Simulation summary

Crystal; Symmetry; Method; Result
Zn2LiBO4; Pmc21; an optimally tuned hybrid with spin-orbit coupling; calculated bandgap 6.2 eV
AlLa2SiH3; Amm2; r²SCAN; net spin moment 0.0 μ_B/atom